First-principles data

## intermetallic WNiPd4 (space group C2/c, No. 15)
r²SCAN results
m(Ni): 0.39 Bohr magnetons

## intermetallic YHfCo2 (space group P4/mmm, No. 123)
r²SCAN results
m(Y): -0.22 Bohr magnetons
m(Hf): -0.27 Bohr magnetons
m(Co): 1.30 Bohr magnetons

## sodium europium iridium hydride NaEuIrH6 (space group F-43m, No. 216)
r²SCAN results
m(Eu): 6.75 Bohr magnetons

## rubidium lanthanum vanadium sulfide RbLaVS4 (space group P-1, No. 2)
r²SCAN+rVV10 results
m(V): 0.83 Bohr magnetons

## sodium iron tin sulfide Na2FeSnS4 (space group I-4, No. 82)
r²SCAN+rVV10 results
m(Fe): 3.31 Bohr magnetons
m(S): 0.06 Bohr magnetons

## cesium rubidium arsenide Cs2RbAs2 (space group C2/c, No. 15)
r²SCAN+rVV10 results
m(Cs): 0.03 Bohr magnetons
m(As): 0.15 Bohr magnetons

## rubidium copper manganese sulfide RbCuMnS3 (space group P2_1/m, No. 11)
r²SCAN results
m(Cu): -0.08 Bohr magnetons
m(Mn): 3.26 Bohr magnetons

## Mn3OF5 (space group P-1, No. 2)
r²SCAN+U results
m(O): -0.08 Bohr magnetons

## thallium cobalt ruthenium fluoride Tl2Co3RuF12 (space group C2/m, No. 12)
r²SCAN+U results
m(Ru): -1.17 Bohr magnetons

## AgCu3Mn4O12 (space group Im-3)
r²SCAN+U results
m(Ag): -0.22 Bohr magnetons
m(Cu): -0.67 Bohr magnetons
m(Mn): 2.60 Bohr magnetons
m(O): -0.13 Bohr magnetons

## intermetallic La8RhPd2 (space group C2/m, No. 12)
r²SCAN results
m(Rh): 0.04 Bohr magnetons

## Sc3FeGa5 (space group Amm2)
r²SCAN results
m(Fe): 2.38 Bohr magnetons